revTPSS gives AlGa3B3N7 (R3m, rhombohedral) (external pressure of 8 GPa) a theoretical direct gap Eg,dir of 3.325 eV.

SCAN+rVV10 gives SnIn2ZnO6 (R-3, rhombohedral) a hole conductivity effective mass (directional harmonic mean) of 1.521 mₑ.